DFT results

non-crystalline In-Ga oxide of metal composition In:Ga = 1:5, O atom (neighbours Ga at 1.89 Å (which has 4 O), Ga at 1.90 Å (4 O), Ga at 2.02 Å (4 O); 1.98 Å from the defect) at an O vacancy (charge 0; the missing O was bonded to 3 Ga; nearest metals Ga at 1.5 Å, Ga at 1.7 Å, Ga at 1.9 Å, Ga at 3.6 Å and Ga at 3.6 Å)
functional: r2SCAN with a full core hole
remark: such values missed their lab check; a learned potential made the glass
shift in the O K-edge absorption threshold with respect to the same atom without the defect: -0.12 eV
ΔE_centroid (O K-edge XAS, relative to the same atom without the defect): 0.23 eV

amorphous multicomponent oxide with In, Ga and Zn cations in a mole ratio of 1:4:1, O atom (of a hydroxyl; neighbours Zn at 1.90 Å (which has 4 O), Zn at 1.95 Å (4 O), Ga at 2.26 Å (5 O); H at 1.005 Å; 1.01 Å from the defect) at interstitial H (charge +1; as a hydroxyl; nearest metals Ga at 2.3 Å, Zn at 2.4 Å, Zn at 2.4 Å, Ga at 2.7 Å and Ga at 3.0 Å)
functional: r2SCAN with a full core hole
remark: such values missed their lab check; a learned potential made the glass
shift in the O K-edge absorption threshold with respect to the same atom without the defect: 1.30 eV
ΔE_centroid (O K-edge XAS, relative to the same atom without the defect): 0.75 eV

amorphous In-Ga oxide (In:Ga = 3:1), O atom (neighbours In at 2.02 Å (which has 4 O), In at 2.10 Å (5 O), In at 2.12 Å (6 O); 3.16 Å from the defect) at an O vacancy (charge +2; the missing O was bonded to 2 In and 1 Ga; nearest metals Ga at 2.1 Å, In at 2.5 Å, In at 2.7 Å, In at 3.1 Å and In at 3.2 Å)
functional: LAK with a full core hole on r2SCAN geometries
remark: such values missed their lab check; a learned potential made the glass
shift in the O K-edge absorption threshold with respect to the same atom without the defect: -0.67 eV
ΔE_centroid (O K-edge XAS, relative to the same atom without the defect): 0.11 eV

non-crystalline In-Zn oxide of metal composition In:Zn = 5:1, O atom (of a hydroxyl; neighbours Zn at 2.04 Å (which has 4 O), In at 2.25 Å (6 O), In at 2.37 Å (6 O); H at 0.969 Å; 0.97 Å from the defect) at interstitial H (charge +1; as a hydroxyl; nearest metals Zn at 2.3 Å, Zn at 2.3 Å, In at 2.5 Å, In at 2.6 Å and In at 2.7 Å)
functional: r2SCAN with a full core hole
remark: such values missed their lab check; a learned potential made the glass
shift in the O K-edge absorption threshold with respect to the same atom without the defect: 1.81 eV
ΔE_centroid (O K-edge XAS, relative to the same atom without the defect): 0.88 eV

amorphous InGaZnO4 of low density (4.75 g/cm³), O atom (of those within 4 Å) whose 1s level changes most at an O vacancy (charge +2)
functional: LAK with a full core hole on r2SCAN geometries
remark: such values missed their lab check; a learned potential made the glass; some sites aren't minima in HSE06; some sites include a lasting rearrangement of the glass
chemical shift of the O K-edge NEXAFS onset from the same atom's defect-free value, mean across 36 sites: -0.16 eV
O K-edge XANES onset shift vs. the same atom without the defect (min of 36 sites): -1.25 eV
defect-induced shift of the O K-edge XAS onset for the same atom (highest of 36 sites): 0.86 eV
variability (1 SD) of the O K-edge absorption threshold shift across 36 sites: 0.52 eV
O K-edge onset shift relative to the same atom without the defect, averaged over the 3 sites bonded to 2 Ga and 1 Zn: 0.40 eV
O K-edge onset shift relative to the same atom without the defect, averaged over the 5 sites bonded to 2 In and 1 Ga: -0.52 eV

non-crystalline In-Zn oxide of metal composition In:Zn = 2:1, O atom (of a hydroxyl; neighbours Zn at 1.91 Å (which has 4 O), In at 2.30 Å (6 O); H at 0.976 Å; 0.98 Å from the defect) at interstitial H (charge +1; as a hydroxyl; nearest metals Zn at 2.4 Å, In at 2.6 Å, In at 2.8 Å, In at 2.9 Å and In at 3.0 Å)
functional: r2SCAN with a full core hole
remark: such values missed their lab check; a learned potential made the glass; the structure isn't a minimum in HSE06
shift in the O K-edge absorption threshold with respect to the same atom without the defect: 1.68 eV
ΔE_centroid (O K-edge XAS, relative to the same atom without the defect): 1.38 eV

non-crystalline Ga-Zn oxide of metal composition Ga:Zn = 1:5, O atom (neighbours Ga at 1.81 Å (which has 4 O), Zn at 1.95 Å (4 O), Zn at 1.95 Å (4 O); 3.22 Å from the defect) at an O vacancy (charge 0; the missing O was bonded to 1 Ga and 3 Zn; nearest metals Zn at 1.4 Å, Zn at 1.8 Å, Zn at 1.9 Å, Ga at 3.0 Å and Zn at 3.4 Å)
functional: r2SCAN with half a core hole
remark: such values missed their lab check; a learned potential made the glass; includes a lasting rearrangement of the glass
shift in the O K-edge absorption threshold with respect to the same atom without the defect: -0.52 eV
ΔE_centroid (O K-edge XAS, relative to the same atom without the defect): -0.11 eV

non-crystalline Ga-Zn oxide of metal composition Ga:Zn = 1:2, O atom (of a hydroxyl; neighbours Ga at 1.90 Å (which has 4 O), Zn at 2.04 Å (4 O), Zn at 2.26 Å (5 O); H at 1.011 Å; 1.01 Å from the defect) at interstitial H (charge +1; as a hydroxyl; nearest metals Zn at 2.3 Å, Zn at 2.5 Å, Ga at 2.6 Å, Zn at 2.8 Å and Zn at 2.9 Å)
functional: r2SCAN with a full core hole
remark: such values missed their lab check; a learned potential made the glass
shift in the O K-edge absorption threshold with respect to the same atom without the defect: 1.30 eV
ΔE_centroid (O K-edge XAS, relative to the same atom without the defect): 0.97 eV